First-principles data

With r²SCAN+rVV10, we obtain for the band of the Si-N stretch of NH2 bonded to Hf and Si (one mode per cell) at the reacting site after the step N-H* + Hf(NEtMe)4 → N-Hf(NEtMe)3* + HNEtMe on NH2-functionalized (101) face of α-cristobalite SiO2 (4.9 groups/nm²) (supercell cross-section 1.6 nm²) (remark: not checked against measurements; one of several forms of this termination; the product may have lower forms; less sure, as it couples to atoms that were held) an infrared band strength per cell for out-of-plane polarisation of 75 km/mol.